First-principles data

| Crystal | Symmetry | measured | Functional | Formation energy per atom [eV atom⁻¹] |
|---|---|---|---|---|
| orthorhombic rubidium magnesium zinc arsenide Rb₃Mg₂ZnAs₃ | Pmmn | - | HSE06+D3 | -0.73 |
| monoclinic Cu₂ZnGeTeS₃ | Cm | - | HSE | -0.48 |
| orthorhombic tin diselenide (SnSe₂) | Pna2₁ | SnSe2 (P-3m1): formation enthalpy = -0.4308 eV/atom (298 K) | r²SCAN | -0.37 |
| triclinic ordered K₀.₅Li₀.₅CuSi₂O₅F | P1̄ | - | r2SCAN+U | -2.65 |
| monoclinic sodium calcium gadolinium fluoride NaCa₆GdF₁₆ | Cm | - | r²SCAN | -4.13 |
| tetragonal V₅O₈(PO₄)₃ | P4/n | - | HSE | -2.34 |
| tetragonal AcNiIrInGa | P4/nmm | - | r²SCAN | -0.60 |
| orthorhombic mercury zinc bismuth iodide HgZnBiI | Pmma | - | HSE06+D3 | -0.13 |
| Ba3Ag8 | Immm | - | r²SCAN | -0.22 |
| tetragonal ordered MnNi₂In₀.₅Ga₀.₅ | P4/mmm | - | r²SCAN | -0.30 |
| rhombohedral GeB₂O₄ | R3̄ | - | r²SCAN | -2.11 |
| tetragonal yttrium tungsten oxide Y₂W₂O₇ | I4₁/a | - | r2SCAN+U | -2.94 |
| cubic ruthenium carbide (RuC) | F4̄3m | - | HSE | 0.37 |
| Li2V7S8 | P-3m1 | - | r²SCAN | -1.31 |
| triclinic (NH₄)₄KMgZn₆In₂F₂₁ | P1 | - | r²SCAN | -1.85 |
| tetragonal Be₁₃C₅N₂ | I4̄m2 | - | r²SCAN | -0.46 |
| rock-salt MgSe | Fm-3m | formation enthalpy = -272 kJ/mol (NaCl type (B1), 298 K) | r²SCAN | -1.46 |
| tetragonal niobium sulfide Nb₅S₂ | I4/mmm | - | r2SCAN+rVV10 | -0.68 |
| monoclinic ordered K₀.₅Na₁.₅BaO₂ | P2₁/m | - | r2SCAN+rVV10 | -1.91 |
| monoclinic KNi₂Al₂SbSi₂O₁₂ | C2 | - | r2SCAN+U | -2.53 |
| orthorhombic Ni₄B₂P | Pnma | - | LDA | -0.39 |
| trigonal KSi₁₈As₆ | P3̄1m | - | r²SCAN | -0.09 |
| Na2Sc3Te4 | P-3m1 | - | r2SCAN+rVV10 | -1.21 |
| cubic Sr-Pt-Bi compound Sr₂PtBi | Fm3̄m | - | r2SCAN+rVV10 | -0.75 |